Simulation summary

## tetragonal Ca₄MgSn₃ (space group I4/mcm)
r2SCAN results
shear modulus G: 19 GPa
Young's modulus: 50 GPa

## trigonal Sc₃MgB₄F (space group P3m1)
r2SCAN results
shear modulus G: 81 GPa
Young's modulus: 197 GPa

## KCu3S2 (space group C2/m)
r2SCAN results
shear modulus G: 22 GPa
Young's modulus: 56 GPa

## monoclinic PuO₂(SO₄) (space group P2₁/c)
r2SCAN+rVV10 results
shear modulus G: 17 GPa
Young's modulus: 42 GPa